* a free-standing (101) film of 5 cation layers cut from polar orthorhombic (Pca21) ZrO2, polar axis c, bare: HSE06 on r2SCAN+rVV10 geometries (remark: not checked against measurements) ΔE$_{bulk}$ of the parent phase relative to the m-phase (P21/c) 62.7 meV per cation
* isolated slab with 8 metal-atom layers built from bulk ferroelectric Pca21 Hf$_{0.5}$Zr$_{0.5}$O$_{2}$ in the (101) orientation, polar axis along c, alternating Hf/Zr layers, 1 extra O per 37 Å² on each face, bound as peroxide: r2SCAN+rVV10 (remark: not checked against measurements) ΔE$_{bulk}$ of the parent phase relative to the m-phase (P21/c) 38.7 meV per cation
* isolated slab with 8 metal-atom layers built from bulk ferroelectric Pca21 HfO$_{2}$ in the (011) orientation, polar axis along c, clean surfaces: PBEsol on r2SCAN+rVV10 geometries (remark: not checked against measurements) ΔE$_{bulk}$ of the parent phase relative to the m-phase (P21/c) 60.0 meV per cation